{"formula": "nitrided SiO2 on Si(001)", "case": "Si dangling bond (backed by three Si, a centre of the Pb family) near the interface, 1.0 Å into the Si from interface 1", "xc": "TASK", "remark": "one site in one model; shallow levels aren't counted", "most stable defect charge state with the Fermi energy at the top of the silicon valence band [e]": 0.00, "stable charge state at the Si CBM [e]": -1}